Calculated properties

DFT-r2SCAN predicts that C1 Li4 O6 Ti1 in C2 has a calculated electronic band gap of 4.67 eV.
HSE06@PBE predicts that ordered Ge$_{0.75}$Si$_{0.25}$O$_2$ in Cmmm ((001) biaxial strain, ε$_∥$ = +3%, ε$_⊥$ = 0) has a calculated electronic band gap of 3.53 eV.